{"compound": "CaGaAlTe4", "space_group": "I222, orthorhombic", "method": "DFT-LDA", "volume [Å3/atom]": 29.5}
{"compound": "In5N2P3", "space_group": "Cm", "system": "-3% biaxial strain in the (11-20) plane, other dimensions held", "method": "TPSS", "near-Fermi-level density of states (DOS, window half-width ≈ 0.2 eV) [states/eV per atom]": 0.074}
{"compound": "Sb3AsS3", "space_group": "R3m, rhombohedral", "method": "MACE-MPA-0 (machine-learned potential)", "ΔEf [eV per atom]": -0.09}
{"compound": "La2Si2O7 (lanthanum disilicate)", "space_group": "P2_1/m, monoclinic", "system": "+1.5% (001) biaxial strain", "measured": "unstrained La2Si2O7 (phase not stated): refractive index 1.762 (at 589 nm, greatest principal value)", "method": "r²SCAN+D3(BJ)-ATM", "min. optical phonon freq. at Γ (imag. as negative) [cm-1]": 55.32, "⟨ε∞⟩": 3.140, "direction-averaged n(0)": 1.772}
{"compound": "ordered SnS0.5Se0.5", "space_group": "Pmn2_1, orthorhombic", "system": "-1.5% (010) biaxial strain", "method": "rev-vdW-DF2", "calculated smallest direct gap [eV]": 0.709}
{"compound": "AlB2-type yttrium diboride", "space_group": "P6/mmm, hexagonal", "system": "+2% (0001) biaxial strain", "method": "GGA-PBE", "out-of-plane strain normal to (0001) [%]": -0.826}
{"compound": "TiSeTe", "system": "sheet, on the lattice of HfSeTe", "method": "PBEsol+SOC", "remark": "doubtful", "work function [eV]": 5.03}
{"compound": "ordered W0.75Mo0.25O3", "space_group": "Amm2, orthorhombic", "method": "GGA-PBEsol", "volume [Å3/atom]": 13.9}
{"compound": "Ni2Cu3Al5", "space_group": "P4/mmm, tetragonal", "method": "r²SCAN", "remark": "doubtful: the k-mesh, or the interpolation on it, may be too coarse", "near-Fermi-level density of states (DOS, window half-width ≈ 0.2 eV) [states/eV per atom]": 0.272}
{"compound": "Ag2CuO3", "space_group": "C2/c, monoclinic", "system": "+3% strain applied along the [100] axis", "method": "MACE-MPA-0 (machine-learned potential)", "energy difference ΔE with respect to the unstrained lattice [meV/atom]": 2.007, "σ (uniaxial, tension positive) [GPa]": 1.208}
{"compound": "CrTiCN", "space_group": "Cm, monoclinic", "system": "+2% (001) biaxial strain", "method": "GGA-PBEsol", "near-Fermi-level density of states (DOS, window half-width ≈ 0.4 eV) [states/eV per atom]": 0.367, "maximum local spin moment [Bohr magnetons]": 1.596, "energy difference ΔE with respect to the unstrained lattice [meV/atom]": 12.85, "average in-plane stress (tensile positive) [GPa]": 11.38}
{"compound": "IrCoNiPdSi8", "space_group": "R3m", "method": "GGA-PBE", "volume [Å3/atom]": 14.5}
{"compound": "YScInN3", "space_group": "Cm, monoclinic", "method": "GGA-PBEsol", "volume [Å3/atom]": 12.7}
{"compound": "FeB2 (iron diboride)", "space_group": "P6/mmm, hexagonal", "method": "r²SCAN", "net spin moment [Bohr magnetons per atom]": 0.31}
{"compound": "tetragonal perovskite potassium niobate", "method": "GW (G0W0@LDA)", "calculated Eg [eV]": 2.89}
{"compound": "Li2CdPb", "space_group": "Fm-3m, cubic", "method": "GGA-PBEsol", "near-Fermi-level density of states (DOS, window half-width ≈ 0.2 eV) [states/eV per atom]": 0.322, "mean carrier speed at the Fermi energy [10⁵ m/s]": 10.60, "polycrystalline shear modulus in the Voigt-Reuss-Hill approximation [GPa]": 19.09, "E_VRH [GPa]": 48.96, "elastic constant C11 [GPa]": 47.08, "elastic constant C12 [GPa]": 32.65}